Calculated properties

[vdW-DF-cx] Al3BN2P2 (P3m1), (11-20) surface, 4.9 Å film (remark: doubtful: it includes the strain energy of another functional's geometry): surface energy = 1.22 J/m²
[DFT-r2SCAN] Pd6Ag5Bi (010) (No. 65), slab thickness = 12.5 Å: surface energy = 1.27 J/m²
[PET-OMAD-S+D3(BJ) (machine-learned potential)] BeZnTe2 (110) (No. 122), slab thickness = 6.2 Å: surface energy = 0.70 J/m²
[DFT (LDA)] InTeS (100) (No. 63), slab thickness = 7.8 Å: surface energy = 0.69 J/m²